First-principles data

## Ru2NiCuAl2 (P4mm), +1% uniaxial strain along [100]
r2SCAN results
atomic volume: 12.6 A^3/atom